Calculated properties

In experiments on MgSe (phase not stated), the cohesive energy is 662 kJ/mol (heats of formation). Within AFQMC, wurtzite MgSe (space group P63mc) is found to have a cohesive energy of 3.596 eV/atom.